Relaxed structures from a DFT study of the gas-phase oxidative addition MoI4 + H2 → MoH2I4

They can include metastable forms and fragments. Learned potentials proposed many of the starting structures.

A free molecule (2 H, 4 I and 1 Mo atoms, singlet), relaxed in ωB97X-D3(BJ):
7
pbc="F F F"
Mo -0.236 0.264 0.205
H 1.209 -0.445 0.023
H 0.281 -0.31 -1.219
I 1.18 2.193 -0.644
I 0.484 0.124 2.672
I -0.526 -2.369 0.135
I -2.392 0.543 -1.172

A free molecule (2 H, 4 I and 1 Mo atoms, singlet), relaxed in ωB97X-D3(BJ):
7
pbc="F F F"
Mo 0.163 0.128 0.11
H -0.888 0.244 -1.125
H 0.021 -0.908 -1.136
I 0.021 2.602 -0.42
I 0.078 0.047 2.686
I -1.926 -1.533 0.333
I 2.531 -0.58 -0.448
